First-principles data

crystal, case, method, remark, result
amorphous form of In2O3, "O atom (neighbours In at 2.15 Å (which has 6 O), In at 2.17 Å (4 O), In at 2.18 Å (6 O), In at 2.24 Å (5 O); 2.6 Å from the defect) at an O vacancy with one H 2.1 Å away (charge -1; as H on metal; the missing O was bonded to 3 In; the metals nearest to the vacant site are In at 1.6 Å, In at 1.8 Å, In at 2.1 Å, In at 3.6 Å and In at 3.8 Å)", HSE06 ΔSCF on r²SCAN geometries, "not checked against measurements; a learned potential made the glass; it may ionize in a larger cell; metals trap two of the electrons, and in HSE06 such forms are almost never as stable as charge +1; without the cell's charged background, about 0.2 eV higher per unit of positive charge", "EB(O 1s) − ⟨EB(O 1s, defect-free film)⟩ 0.43 eV"
the reaction 11/8 Mo5Si3(s) + MoO2Br2(g) → 21/8 Mo3Si(s) + SiO2(s) + 1/2 SiBr4(g), -, RPBE//rev-vdW-DF2, "this method missed its lab check, putting depositions too far uphill", electronic energy of reaction -2.57 eV; reaction Gibbs energy at 200 °C with all gaseous species at partial pressures of 1 bar -1.81 eV; reaction Gibbs energy at 300 °C with all gaseous species at partial pressures of 1 bar -1.67 eV; reaction Gibbs energy at 400 °C with all gaseous species at partial pressures of 1 bar -1.53 eV
amorphous InZnO_x (In/Zn = 1/2), "O atom (bonded to 3 Zn at 1.87 to 1.91 Å), undefected host, quenched structure no. 6", r2SCAN, such values missed their lab check; a learned potential made the glass, C_Q(¹⁷O) 4.95 MHz; asymmetry ηQ of the quadrupole coupling tensor 0.29
bare Ta(110), "reaction Hf(NMe2)4 → Hf(NMe2)3* + NMe2* (dissociative adsorption), 1.23 nm² cell", rev-vdW-DF2//r²SCAN+rVV10, r2SCAN+rVV10 missed its lab check on barriers, energy barrier measured from the adsorbed state 0.53 eV; energy of the transition state above the separated reactants -2.33 eV; reverse activation barrier Ea(rev) 0.04 eV
"In-Ga-Zn oxide (amorphous, 1:4:1 metal atomic ratio)", "O atom (bonded to 3 Ga and 1 Zn; 3.58 Å from the defect) at interstitial H (charge +1; as a hydroxyl; nearest metals Zn at 2.5 Å, Ga at 2.5 Å, Ga at 2.6 Å, Zn at 2.6 Å and Ga at 2.7 Å)", r2SCAN, "not checked against measurements; a learned potential made the glass; without the cell's charged background, about 0.2 eV higher per unit of positive charge; with the core hole its sign may differ", initial-state ΔBE(O 1s) vs. the O mean in the defect-free film 0.47 eV; initial-state ΔBE(O 1s) vs. the same atom without the defect 0.16 eV
a free-standing (001) film of 6 cation layers cut from monoclinic (P21/c) ZrO2, "2×1 cell, bare, doped with 2 Gd for Zr and 1 O vacancy per 54 Å² cell, dopants in the middle layers", PBEsol on r²SCAN+rVV10 geometries, not checked against measurements; includes the doped film's leaving its phase, energy to dissolve cubic bixbyite Gd2O3 in the host and precipitate monoclinic ZrO2 0.091 eV per Gd; magnitude of the doping-induced change in the vacuum-level step 0.02 eV
"H-transfer step from adsorbed CH3CH(CH2)OH to the W(110) surface, CH3CH(CH2)OH* → CH3C(CH2)OH* + H*", -, RPBE//rev-vdW-DF2, -, Ea from the adsorbed reactant 0.43 eV
pristine AlN(10-10), "ordered monolayer of the amine C10H6F17N (R-NH2 → RNH2*, R = 1H,1H,2H,2H-perfluorodecyl)", rev-vdW-DF2, "this kind of calculation missed its lab check; at one density or more, protons moved, so the layer isn't quite the equation's product", SAM packing density with the lowest energy per adsorbate (2.16 vs 2.59 vs 3.24) 2.16 molecules/nm²